Compound & System & Theory & Remark & ¹¹⁵In NQCC (C_Q) [MHz] & Electric-field-gradient (EFG) asymmetry η \\
\hline
amorphous In-Ga oxide (In:Ga = 1:2) & In atom (bonded to 6 O; 3.98 Å from the defect) at interstitial H (charge +1; as a hydroxyl; nearest metals Ga at 2.3 Å, In at 2.5 Å, Ga at 2.7 Å, Ga at 2.8 Å and In at 3.1 Å) & r2SCAN & such values missed their lab check, which had only other elements; a learned potential made the glass & -359 & 0.77 \\